Calculated properties

| Formula | Space group | Functional | Basal-plane resistivity due to electron-phonon scattering at 300 K [μΩ-cm] | c-axis ρe-ph at 300 K [μΩ-cm] | Electron-phonon coupling constant λ | Average distance an electron travels between collisions at 300 K [nm] | experimental value |
|---|---|---|---|---|---|---|---|
| Hf | P6/mmm | PBEsol | 31.11 | 34.96 | 0.452 | 4.611 | Hf (P63/mmc): electron–phonon coupling constant 0.34 (empirical, from tunnelling, Tc and specific heat); Hf (hexagonal, P63/mmc): resistivity 32 μΩ cm (single crystal, in the basal plane, 273 K), resistivity 32.7 μΩ cm (single crystal, along c, 273 K) |